Simulation summary

formula; space group; theory; remark; result; experiment
simple cubic germanium; Pm-3m; PBEsol; -; "lattice parameter a 2.665 angstrom; density 6.373 g/cm^3; mean nearest-neighbor separation 2.665 angstrom"; Ge (diamond, Fd-3m): density = 5.35 g/cm³ (293 K)
Nb₂HfO₆; P4₂/mnm; r2SCAN; doubtful; reciprocal of the direction-averaged inverse hole effective mass 1.382 m0; -